First-principles data

[r²SCAN] a-InGaZnO (In:Ga:Zn = 1:3:2), O atom (bonded to 1 In and 3 Zn; 2.82 Å from the defect) at interstitial H (charge -1; as a hydroxyl; nearest metals Ga at 2.4 Å, Zn at 2.6 Å, In at 2.9 Å, Zn at 3.0 Å and Zn at 3.0 Å) (remark: such values missed their lab check; a learned potential made the glass; metals trap two of the electrons, and in HSE06 such forms are almost never as stable as charge +1; includes a lasting rearrangement of the glass): oxygen-17 quadrupolar coupling C_Q = 1.63 MHz, asymmetry parameter η of the electric field gradient tensor = 0.63
[HSE06 on r²SCAN geometries] a-InGaZnO (In:Ga:Zn = 5:1:3), O atom (bonded to 3 In; 3.13 Å from the defect) at interstitial H (charge -1; as a hydroxyl; nearest metals In at 2.4 Å, In at 2.6 Å, In at 2.6 Å, Ga at 2.7 Å and In at 3.0 Å) (remark: such values missed their lab check; a learned potential made the glass; the structure isn't a minimum in HSE06; it may ionize in a larger cell; metals trap two of the electrons, and in HSE06 such forms are almost never as stable as charge +1): oxygen-17 quadrupolar coupling C_Q = 4.72 MHz
[r²SCAN] amorphous InGaO_x (In/Ga = 1/5), O atom (bonded to 3 Ga; 2.95 Å from the defect) at interstitial H (charge -1; as H on metal; nearest metals Ga at 1.7 Å, In at 2.0 Å, Ga at 3.1 Å, Ga at 3.2 Å and Ga at 3.2 Å) (remark: such values missed their lab check; a learned potential made the glass; usually not the lowest form at this charge; includes a lasting rearrangement of the glass): oxygen-17 quadrupolar coupling C_Q = 4.86 MHz, asymmetry parameter η of the electric field gradient tensor = 0.16
[LAK on r²SCAN geometries] amorphous In-Ga-Zn oxide (In:Ga:Zn = 2:1:1), O atom (bonded to 3 In; 3.43 Å from the defect) at an O vacancy holding one H (charge +1; as H on metal; the missing O was bonded to 2 In, 1 Ga and 1 Zn; nearest metals In at 2.1 Å, Zn at 2.2 Å, In at 2.2 Å, Ga at 2.5 Å and Zn at 3.0 Å) (remark: such values missed their lab check; a learned potential made the glass): oxygen-17 quadrupolar coupling C_Q = 3.79 MHz
[r²SCAN] a-InGaZnO (In:Ga:Zn = 3:1:2), O atom (bonded to 4 In; 3.14 Å from the defect) at an O vacancy holding one H (charge +1; as H on metal; the missing O was bonded to 3 In and 1 Zn; nearest metals Zn at 2.0 Å, In at 2.2 Å, In at 2.5 Å, In at 2.5 Å and In at 3.6 Å) (remark: such values missed their lab check; a learned potential made the glass): oxygen-17 quadrupolar coupling C_Q = 2.55 MHz, asymmetry parameter η of the electric field gradient tensor = 0.56
[HSE06 on r²SCAN geometries] low-density amorphous InGaZnO4 (4.75 g/cm³), O atom (bonded to 1 In and 2 Zn at 1.92 to 2.05 Å), defect-free quenched configuration #4 (remark: such values missed their lab check; a learned potential made the glass): oxygen-17 quadrupolar coupling C_Q = 3.36 MHz
[LAK on r²SCAN geometries] a-InGaZnO (In:Ga:Zn = 1:3:6), O atom (bonded to 1 Ga and 3 Zn; 3.21 Å from the defect) at interstitial H (charge -1; as H on metal; nearest metals Zn at 1.7 Å, Zn at 1.7 Å, Ga at 2.6 Å, Zn at 2.7 Å and Ga at 3.0 Å) (remark: such values missed their lab check; a learned potential made the glass; usually not the lowest form at this charge): oxygen-17 quadrupolar coupling C_Q = 2.43 MHz
[r²SCAN] amorphous In-Ga-Zn oxide (In:Ga:Zn = 1:1:2), O atom (bonded to 1 Ga and 2 Zn at 1.85 to 2.03 Å), defect-free, quenched sample 2 (remark: such values missed their lab check; a learned potential made the glass): oxygen-17 quadrupolar coupling C_Q = -3.38 MHz, asymmetry parameter η of the electric field gradient tensor = 0.34